## Ag2In2GaSn3 in C222, +2% biaxial strain in (100), no Poisson relaxation
HSE06 results
remark: doubtful: it relaxed to a cell whose proportions differ from the given one's by over 8%
density of states N(E) averaged over approximately EF ± 0.2 eV: 0.346 states/eV per atom
strain energy Es: 6.227 meV/atom
half-trace of the in-plane stress tensor (compression negative): 2.086 GPa

## Co3Ni4 in R3, strained +1.5% in shear between [1-100] and [0001]
PBEsol results
density of states N(E) averaged over approximately EF ± 0.2 eV: 1.128 states/eV per atom
spin polarization near the Fermi level: -71.44 %
maximum spin magnetic moment on a single atom: 1.630 Bohr magnetons
strain energy Es: 0.768 meV/atom
tangential stress: 1.571 GPa

## AgCu2I4 in P-42m
HSEsol results
density of states N(E) averaged over approximately EF ± 0.2 eV: 0.589 states/eV per atom

## RhCo7 in Fm-3m, +4.5% biaxial strain in (001), no Poisson relaxation
PBEsol results
density of states N(E) averaged over approximately EF ± 0.2 eV: 1.283 states/eV per atom
spin polarization near the Fermi level: -71.44 %
maximum spin magnetic moment on a single atom: 1.824 Bohr magnetons
magnetocrystalline anisotropy energy E_MCA (positive favors an easy axis): -0.057 meV/atom
MCA energy density (+ easy axis, − easy plane): -0.770 MJ/m³
M_orb for the most magnetic atomic species: 0.085 Bohr magnetons

## MnNi6Cd in P4/mmm
PBEsol results
density of states N(E) averaged over approximately EF ± 0.2 eV: 1.180 states/eV per atom
spin polarization near the Fermi level: -18.71 %
maximum spin magnetic moment on a single atom: 3.019 Bohr magnetons
magnetocrystalline anisotropy energy E_MCA (positive favors an easy axis): 0.032 meV/atom
MCA energy density (+ easy axis, − easy plane): 0.439 MJ/m³
M_orb for the most magnetic atomic species: 0.015 Bohr magnetons

## MoCo2Ti in I4/mmm, at p = 2.5 GPa
r2SCAN results
density of states N(E) averaged over approximately EF ± 0.2 eV: 1.082 states/eV per atom
Fermi velocity averaged over the Fermi surface: 3.400 10⁵ m/s

## Ta2Cd in I4/mmm
HSE06 results
density of states N(E) averaged over approximately EF ± 0.2 eV: 0.776 states/eV per atom
Fermi velocity averaged over the Fermi surface: 4.299 10⁵ m/s

## A15 Cr3Ru
OFR2 results
density of states N(E) averaged over approximately EF ± 0.2 eV: 1.375 states/eV per atom

## Ir8Ge in I4/mmm, +1% equibiaxial strain in (110)
MGGAC results
density of states N(E) averaged over approximately EF ± 0.2 eV: 1.179 states/eV per atom

## ZrHf3Si3Ge in Pm, in the unit cell of ZrTi3Si3Ge
r2SCAN results
density of states N(E) averaged over approximately EF ± 0.2 eV: 0.232 states/eV per atom

## ZrPo in P63/mmc
PBEsol results
density of states N(E) averaged over approximately EF ± 0.2 eV: 0.329 states/eV per atom

## Zr2CrAg in P4/mmm, +1% biaxial strain in the (001) plane
rSCAN results
density of states N(E) averaged over approximately EF ± 0.2 eV: 0.954 states/eV per atom
Fermi velocity averaged over the Fermi surface: 3.176 10⁵ m/s

## BaLaMn2S5 in P4/mmm, +1.5% equibiaxial strain in (001)
LDA results
density of states N(E) averaged over approximately EF ± 0.2 eV: 0.483 states/eV per atom
spin polarization near the Fermi level: -25.40 %
maximum spin magnetic moment on a single atom: 2.882 Bohr magnetons
magnetocrystalline anisotropy energy E_MCA (positive favors an easy axis): -0.019 meV/atom
MCA energy density (+ easy axis, − easy plane): -0.151 MJ/m³
M_orb for the most magnetic atomic species: 0.022 Bohr magnetons

## GaB4AsSb4 in Cm, -3.6% equibiaxial strain in (001)
SCAN results
density of states N(E) averaged over approximately EF ± 0.2 eV: 0.089 states/eV per atom

## Ag8Ni in I4/mmm, +1.5% equibiaxial strain in (001)
PBEsol results
density of states N(E) averaged over approximately EF ± 0.2 eV: 0.333 states/eV per atom
strain energy Es: 1.678 meV/atom
half-trace of the in-plane stress tensor (compression negative): 1.206 GPa

## Ge3SSe3Te2 in P3m1
r²SCAN+rVV10 results
density of states N(E) averaged over approximately EF ± 0.2 eV: 0.425 states/eV per atom

## Ag2AuSn in P3m1
r2SCAN results
density of states N(E) averaged over approximately EF ± 0.2 eV: 0.302 states/eV per atom

## Ti3Ta3Si4 in Amm2
MS1 results
density of states N(E) averaged over approximately EF ± 0.2 eV: 0.313 states/eV per atom

## Zr2HgGa in P4/mmm, in the unit cell of Zr2HgAl
WC results
density of states N(E) averaged over approximately EF ± 0.2 eV: 0.737 states/eV per atom
Fermi velocity averaged over the Fermi surface: 4.012 10⁵ m/s

## A15 Mo3Al, under uniaxial strain of -2% in the [111] direction
PBEsol results
density of states N(E) averaged over approximately EF ± 0.2 eV: 0.425 states/eV per atom
strain energy Es: 5.706 meV/atom
uniaxial normal stress (compression negative): -5.960 GPa

## Co2C in Pnnm, +0.8% uniaxial strain along [001]
LDA results
density of states N(E) averaged over approximately EF ± 0.2 eV: 0.944 states/eV per atom

## Au5Zn4Al in P4/mmm
HSE06 results
density of states N(E) averaged over approximately EF ± 0.2 eV: 0.209 states/eV per atom

## AgIn3 in Pmmn
MS-B86bl results
density of states N(E) averaged over approximately EF ± 0.2 eV: 0.385 states/eV per atom

## Co2O3 in Cmcm
PBEsol results
remark: not the ground state
density of states N(E) averaged over approximately EF ± 0.2 eV: 1.007 states/eV per atom
spin polarization near the Fermi level: -31.95 %
maximum spin magnetic moment on a single atom: 2.535 Bohr magnetons